crystal; space group; system; method; result; experimental value
RhGeO4; Cmmm, #65; +2% uniaxial strain along [010]; r²SCAN; "unit-cell parameter a 6.321 Å; unit-cell edge length b 6.452 Å; c-axis lattice parameter 2.966 Å; ρ 6.575 g/cm³; average nearest-neighbor distance 1.907 Å; shortest Rh–neighbor distance in the first coordination shell 1.956 Å"; -
Ac2O2Se; P-3m1, #164; -; r²SCAN; "unit-cell parameter a 4.243 Å; c-axis lattice parameter 7.423 Å; ρ 8.106 g/cm³; average nearest-neighbor distance 2.646 Å; average distance between Ac and its 4 nearest neighbours 2.528 Å"; -
Sn2Ge4SiC; Fmm2, #42; +2.4% uniaxial strain along [001]; r²SCAN; "unit-cell parameter a 7.817 Å; unit-cell edge length b 7.910 Å; c-axis lattice parameter 11.46 Å; ρ 5.325 g/cm³; average nearest-neighbor distance 2.267 Å; shortest C–neighbor distance in the first coordination shell 2.069 Å"; -
BaMgSbH; P3m1; -; r²SCAN; "unit-cell parameter a 4.759 Å; c-axis lattice parameter 5.259 Å; ρ 4.578 g/cm³; average nearest-neighbor distance 2.346 Å"; -
zinc-blende BP; -; -; r²SCAN; "unit-cell parameter a 4.532 Å; ρ 2.982 g/cm³; average nearest-neighbor distance 1.962 Å; shortest B–neighbor distance in the first coordination shell 1.962 Å; maximum distance from B to its first-shell neighbors 1.962 Å"; a = 4.538 Å (sphalerite, 298 K, low-temperature form), density = 2.97 g/cm³ (cubic)
Hg-Cu compound HgCu4; I4/m, #87; -; r²SCAN; "unit-cell parameter a 6.007 Å; c-axis lattice parameter 3.689 Å; ρ 11.35 g/cm³; average nearest-neighbor distance 2.562 Å; shortest Cu–neighbor distance in the first coordination shell 2.531 Å; maximum distance from Cu to its first-shell neighbors 2.766 Å"; -
chalcopyrite MgGeP2; -; -; HSE06; "unit-cell parameter a 5.762 Å; c-axis lattice parameter 10.62 Å; ρ 2.994 g/cm³; average nearest-neighbor distance 2.383 Å; shortest P–neighbor distance in the first coordination shell 2.331 Å; maximum distance from P to its first-shell neighbors 2.540 Å"; MgGeP2 (sphalerite, F-43m): density = 2.92 g/cm³ (298 K, X-ray)
BeHg3TeS3; R3m, #160; -0.8% uniaxial strain along [1-100]; HSE06; "unit-cell parameter a 8.102 Å; c-axis lattice parameter 10.33 Å; ρ 7.038 g/cm³; average nearest-neighbor distance 2.308 Å; shortest Hg–neighbor distance in the first coordination shell 2.486 Å; maximum distance from Hg to its first-shell neighbors 2.737 Å"; -